DFT results

At the r2SCAN+D3(BJ) level, Tl2O in R-3m (+1.5% uniaxial strain along [11-20], other dimensions held) (remark: doubtful) shows an electron effective mass of 0.18 electron masses.